DFT results

DFT-HSE06 run on Ag2 In1 Sr2 (#127) (remark: doubtful: it includes the strain energy of another functional's geometry) finished: energy of formation = -0.31 eV/atom
r2SCAN+rVV10 run on Pd1 Ti1 (#123) finished: energy of formation = -0.54 eV/atom
DFT-r2SCAN run on Au9 Ti1 (#12) finished: energy of formation = -0.14 eV/atom
DFT-r2SCAN run on Cs2 F6 Pb1 (#164) finished: energy of formation = -2.66 eV/atom
vdW-DF3-opt1 run on Ba1 Ca2 Cu2 N2 Sr1 (#38) finished: energy of formation = -0.56 eV/atom
rev-vdW-DF2 run on Pd1 Zn5 (#38) (remark: doubtful: it includes the strain energy of another functional's geometry) finished: energy of formation = -0.18 eV/atom
r2SCAN+rVV10 run on Ni7As2Te (I4/mmm) (remark: doubtful: it includes the strain energy of another functional's geometry) finished: energy of formation = -0.12 eV/atom
DFT-PBEsol run on Ag3TaSSe3 (R3m) finished: energy of formation = -0.41 eV/atom